DFT results

With r2SCAN+rVV10, we obtain for the Cu(O₂)F₃ (10-2) surface [P2/m] (outermost layer a half layer of Cu, subsurface OF, from the bulk band edges) an electron affinity of 7.85 eV.